Computed values

Within r²SCAN, the (1 0 1) surface plane of hafnium titanium carbide (Hf₂TiC₂) [C2/m, #12] is found to have a vacuum work function of 3.4 eV.
Within r²SCAN, the (1 1 0) surface plane of samarium palladium germanide (SmPd₂Ge) [Pnma, #62] is found to have a vacuum work function of 3.9 eV.
The (103) surface of La4Zn2O [I4/mmm] was studied in r2SCAN+rVV10, where its vacuum work function equals 2.6 eV.
The (01-15) surface of La4Te3S [R-3m] was studied in r2SCAN+rVV10, where its vacuum work function equals 2.9 eV.
Within r²SCAN, the (1 1 0) surface plane of Os-Ga compound OsGa [Pm3̄m, #221] is found to have a vacuum work function of 5.1 eV.
The (150) surface of YPtIn4 [Cmcm] was studied in r²SCAN, where its vacuum work function equals 4.0 eV.
Within r²SCAN, the (1 1 2) surface plane of vanadium iron aluminum boride (VFe₂AlB₄) [Pmmm, #47] is found to have a vacuum work function of 4.7 eV.
Within r²SCAN, the (101̄0) surface plane of hafnium tantalum aluminum carbide (HfTaAlC) [P6₃mc, #186] is found to have a vacuum work function of 4.0 eV.